crystal  functional  remark  energy difference E(surface bonds broken) − E(lowest intact form) [eV]
Rh 4-atom cluster on α-cristobalite SiO<sub>2</sub>(101) with 4.9 F per square nanometre  r²SCAN+rVV10  this method missed its lab check; reactions weren't searched for, so a lower one may exist  -0.47